Computed values

formula	system	method	interatomic distance R(Pt-F) for the bond cleaved during the reaction [angstrom]	Mayer bond order of the Pt–F bond broken in the reaction	interatomic distance R(Si-H) for the bond cleaved during the reaction [angstrom]	Mayer bond order of the Si–H bond broken in the reaction	Pt–H separation for the bond created by the reaction [angstrom]	Mayer bond order (MBO) of the Pt–H bond created during the reaction
prereaction complex for the ligand exchange PtF6(g) + Si2H6(g) → PtHF5(g) + SiH3SiH2F(g)	triplet	ωB97X-D3(BJ)	2.07	0.31	1.47	0.94	3.51	0.00